DFT results

We ran Boltzmann transport at a constant relaxation time (r2SCAN's bands fitted to HSE06's, with spin-orbit coupling) on molybdenum ditelluride [#160] (temperature: 900, bands: hse06, doping: 21) and found that its Seebeck coefficient at 900 K and a hole concentration of 10²¹ cm⁻³ in the constant relaxation time approximation is 157 uV/K, its hole conductivity effective mass at p = 10²¹ cm⁻³ and 900 K is 1.29 m_0, its complexity factor N<sub>v</sub>*K* for p-type doping of 10²¹ carriers/cm³ at 900 K is 2.2, its power factor S²σ at optimal hole doping at 900 K for a relaxation time of 10 fs is 53.9 μW/(cm K²), its peak thermoelectric power factor (PF) for holes along the most favourable axis at 900 K with a constant relaxation time of 10 fs is 77.6 μW/(cm K²) and its thermoelectric power factor (PF) anisotropy ratio, best/worst axis, with hole doping optimised for the best axis (T = 900 K) is 11.1.